With SCAN+rVV10, we obtain for NbSn2PtTe8 in P2/m a DOS near EF (about ±0.4 eV) of 0.535 states/eV per atom.
With PET-OMat-S (machine-learned potential), we obtain for Ni5PdAgBi in Amm2, no. 38 a volume of 13.8 Å^3/atom.
Calculations on RhMoO5 in Pmma with AM05 yield a DOS near EF (about ±0.4 eV) of 0.371 states/eV per atom, a near-EF spin polarization of 8.14 % and a largest local magnetic moment (spin contribution) of 0.173 μ_B.
With MACE-MPA-0+D3(BJ) (machine-learned potential), we obtain for La3BiO3 in C2/m, no. 12 a G_Hill of 30.24 GPa, an E_VRH of 80.65 GPa, a Poisson's ratio (Hill) of 0.333, a polycrystalline P-wave velocity of 4.083 km/s, a transverse acoustic velocity vT in polycrystalline form of 2.041 km/s and a Debye temperature derived from elastic moduli of 243.2 K.
Calculations on Ba2Mg4Sn3Bi in P-4m2, no. 115 with rev-vdW-DF2 yield a DOS near EF (about ±0.4 eV) of 0.202 states/eV per atom.
With HSE06, we obtain for a neutral Vac_Bi center in Na2BiSbTe4 in P2/m, no. 10 (32-site supercell) a theoretical largest energy gap near the Fermi level of 1.308 eV and a theoretical energy separation between the highest filled and lowest empty states of 0.000 eV.
With r2SCAN, we obtain for a neutral O vacancy (site 4 of 6) in WTi3O8 in Pmm2 (24-atom cell, from the pure elements) a formation energy of 4.78 eV.
Calculations on an In_Si center (site 1 of 2) in orthorhombic silicon diarsenide (1/16 substitution) with HSE06+D3(BJ) yield a theoretical largest energy gap near the Fermi level of 0.894 eV and a theoretical energy separation between the highest filled and lowest empty states of 0.000 eV.
Calculations on titanium monosilicide (100) in Cmmm, no. 65 (12.6 Å thick film) with r²SCAN+rVV10 (remark: doubtful: it includes the strain energy of another functional's geometry) yield an E_surf of 1.82 J m⁻².
With PBEsol, we obtain for CsKMgPb in P2_1/m, no. 11 a G_Hill of 6.31 GPa, an E_VRH of 16.00 GPa and a Poisson's ratio (Hill) of 0.268.
Calculations on TaW6 (101) in I4/mmm, no. 139 (9.4 Å thick film) with LDA yield a DOS near EF (about ±0.2 eV) of 0.874 states/eV per atom.
With MACE-MPA-0 (machine-learned potential), we obtain for Ti3Zn2Ga in Cmmm a G_Hill of 60.78 GPa, an E_VRH of 156.3 GPa, a Poisson's ratio (Hill) of 0.286, a polycrystalline P-wave velocity of 5.768 km/s, a transverse acoustic velocity vT in polycrystalline form of 3.157 km/s and a Debye temperature derived from elastic moduli of 419.3 K.
Calculations on Sr2Sn3O8 in C2/m, no. 12 with SevenNet-l3i5 (machine-learned potential) (remark: without LO-TO splitting) yield an ω_max(Γ) of 581 cm-1.
With r²SCAN+D3(BJ), we obtain for a neutral Vac_Mg center (next to 4 S) in MgZn2S2Se in P3m1, no. 156 (48-atom cell, chemical potentials of the pure elements) a formation energy of 6.24 eV.
With HSE06, we obtain for Cu substituting for Sn in SnS2 in Fd-3m (6.25% Cu) a theoretical energy separation between the highest filled and lowest empty states of 0.000 eV, a total spin magnetic moment of the cell of 1 μ_B and a largest local magnetic moment (spin contribution) of 0.348 μ_B.
With PBEsol, we obtain for a Cu_Ni center in ScPd2Ni in P4/mmm, no. 123 (x_Cu = 25%) a DOS near EF (about ±0.4 eV) of 0.788 states/eV per atom, a near-EF spin polarization of -14.19 %, a total spin magnetic moment of the cell of 0.617 μ_B and a largest local magnetic moment (spin contribution) of 0.203 μ_B.